Within MACE-MPA-0 (machine-learned potential), CoCr$_2$Se$_4$ [#12] is found to have a cell volume per atom of 18.5 Å³/atom. A (001) slab of Fe$_6$AlSi$_5$ [#71] (d$_{slab}$ = 5.8 Å) was studied in MS-PBEl (remark: doubtful: it includes the strain energy of another functional's geometry), where its γ$_{surf}$ equals 2.35 J m⁻². Within DFT (r2SCAN), the (10-10) surface of CoSnF6 [R-3] (7.6 Å film) is found to have a magnetic moment per atom of 0.38 Bohr magnetons per atom. Within DFT (r2SCAN), NbVGe2Sb2 [P4mm] is found to have a D(E) averaged from about 0.4 eV below to about 0.4 eV above E$_F$ of 0.272 states/eV per atom. Within r2SCAN+SOC, PtPd$_2$Al [#140] is found to have a D(E) averaged from about 0.2 eV below to about 0.2 eV above E$_F$ of 0.545 states/eV per atom. A (100) slab of HgSe [#59] (d$_{slab}$ = 10.8 Å) was studied in hybrid DFT (HSE06) (remark: doubtful: it includes the strain energy of another functional's geometry), where its γ$_{surf}$ equals 0.15 J m⁻². SrLiBiTe$_3$ [#11] was studied in HSE03, where its calculated bandgap energy equals 1.60 eV. The (10-10) surface of ZrCuAl [P-62m] (17.0 Å film) was studied in hybrid DFT (HSE06), where its D(E) averaged from about 0.2 eV below to about 0.2 eV above E$_F$ equals 0.514 states/eV per atom. A neutral B vacancy in ScRh2NiB [P4/mmm] (30-atom cell, from the pure elements) was studied in PET-OMat-S (machine-learned potential), where its ΔE$_f$ equals 0.74 eV. Within PET-OMAD-S (machine-learned potential), MgZnPbSnTe4 [P2/m] is found to have an elastic-constant Debye temperature T$_D$ of 190.9 K. Ti$_6$BP$_2$ [#189] was studied in DFT-PBEsol (remark: without LO-TO splitting), where its highest phonon wavenumber at q = 0 (without LO–TO splitting) equals 617 cm⁻¹. TaNb$_2$Mo$_3$ [#65] was studied in r2SCAN+rVV10, where its D(E) averaged from about 0.4 eV below to about 0.4 eV above E$_F$ equals 0.732 states/eV per atom. Within BLYP, a Pt atom occupying an Al lattice site in Co$_2$AlSi$_2$ [#164] (substitution level 1/6) (remark: doubtful: it includes the strain energy of another functional's geometry) is found to have a ΔE$_{sub}$ of 1.59 eV. Within DFT (r2SCAN), a (100) slab of NbPt$_6$Ni$_2$ [#12] (d$_{slab}$ = 5.5 Å) is found to have a ⟨d$_{NN}$⟩ of 2.582 Å, a distance between the top and bottom atomic planes of the slab of 4.386 Å and a shortest interatomic contact of 2.490 Å. Within DFT-PBEsol, a film, in (100) orientation, of Pd$_8$Ag (approx. thickness: 8 Å, orientation: {110} (parent cubic basis), substitution: Pt for outermost Pd) is found to have a D(E) averaged from about 0.2 eV below to about 0.2 eV above E$_F$ of 1.983 states/eV per atom. BaLaNO [#29] was studied in DFT-PBEsol, where its directionally averaged hole effective mass (harmonic mean) equals 1.601 m_e, its Voigt–Reuss–Hill shear modulus equals 12.69 GPa, its Young's modulus (Voigt–Reuss–Hill average) equals 35.54 GPa, its Hill-averaged Poisson ratio equals 0.400 and its isotropic aggregate V$_P$ equals 3.706 km s⁻¹. An isolated sheet of CrSeBr [#59] (1 layer thick) was studied in rVV10, where its ⟨d$_{NN}$⟩ equals 2.543 Å, its thickness between the outermost atoms equals 5.776 Å, its lattice parameter a equals 3.652 Å and its length of lattice vector b equals 5.068 Å. Within DFT-PBEsol, Ba$_4$Pd$_4$LiAg$_3$Zn$_4$ [#160] is found to have a cell volume per atom of 23.8 Å³/atom. The (100) surface of SrAu2ZnSn [I-4m2] (8.8 Å film) was studied in r2SCAN+SOC, where its calculated bandgap energy equals 0.00 eV. The (010) surface of PbSnS2 [Pmmn] (8.8 Å film) was studied in hybrid DFT (HSE06), where its calculated direct band gap equals 0.913 eV. Within HISS, a (100) slab of CdZn$_4$S$_4$Se [#119] (d$_{slab}$ = 7.8 Å) is found to have a valence band maximum below the vacuum level of 6.87 eV. Na$_3$Sr$_3$Sb$_2$Bi [#189] was studied in MS1, where its effective mass of electrons equals 0.12 m_e. AuCoS2 [P2/c] was studied in r2SCAN+SOC, where its calculated HOMO-LUMO gap equals 0.119 eV. Within DFT (r2SCAN), a film, in (100) orientation, of CeCoGeH (thickness ≈ 10 Å) is found to have a D(E) averaged from about 0.2 eV below to about 0.2 eV above E$_F$ of 1.551 states/eV per atom. A (100) slab of BaBiS$_2$F [#129] (d$_{slab}$ = 8.4 Å) was studied in DFT (r2SCAN), where its electron affinity χ equals 3.93 eV. A (100) slab of Au$_6$AgIn$_2$ [#136] (d$_{slab}$ = 4.4 Å) was studied in PET-OMAD-S (machine-learned potential), where its γ$_{surf}$ equals 1.02 J m⁻². Within r2SCAN+rVV10, PbAt$_2$ [#36] is found to have a cell volume per atom of 44.5 Å³/atom. Within rVV10, an isolated sheet of BiSb$_2$GaTe$_6$ [#1] (1 layer thick) is found to have a formation energy of -0.07 eV/atom. A Cd atom occupying a Cu lattice site in AgCuF$_6$ [#148] (substitution level 1/4) was studied in mTASK, where its total magnetization of the cell equals 1 μ_B and its maximum site-projected spin moment equals 0.967 μ_B. Within GFN1-xTB (tight binding), a neutral Se-site vacancy in NbW$_3$S$_6$Se$_2$ [#187] (36-atom host supercell) is found to have a D(E) averaged from about 0.4 eV below to about 0.4 eV above E$_F$ of 0.311 states/eV per atom. Within DFT-PBEsol, a Zr atom occupying a Cd lattice site in wurtzite CdS (substitution level 1/18) (remark: doubtful: the moment doesn't fit the electron count, so bands are partly filled on this k-mesh) is found to have a total magnetization of the cell of 1.75 μ_B and a maximum site-projected spin moment of 0.641 μ_B. O substituting for N (site 1 of 7) in Zr3Ti3NbN7 [Cm] (1 in 21) was studied in BEEF-vdW, where its D(E) averaged from about 0.4 eV below to about 0.4 eV above E$_F$ equals 0.408 states/eV per atom.